Calculated properties

* Mg2GeO4 [Fd-3m]: r²SCAN vibrational Helmholtz free energy at 50 K 79 meV per atom, vibrational Helmholtz free energy at 100 K 79 meV per atom, vibrational Helmholtz free energy at 200 K 74 meV per atom, vibrational Helmholtz free energy at 298 K 63 meV per atom, vibrational Helmholtz free energy at 600 K -4 meV per atom, vibrational Helmholtz free energy at 1000 K -148 meV per atom